NiAl(110) surface carrying 1.1 adsorbed oxygen atoms per nm², with no adsorbates beforehand, 0.92 nm² cell by r2SCAN+rVV10 (remark: from a provisional projection) → mean O-Ni ICOHP (added O bonded to 2 Al and 1 Ni) -1.83 eV, mean O-Ni bond order ICOBI (added O bonded to 2 Al and 1 Ni) 0.25, mean O-Al ICOHP (added O bonded to 2 Al and 1 Ni) -5.95 eV, mean O-Al bond order ICOBI (added O bonded to 2 Al and 1 Ni) 0.60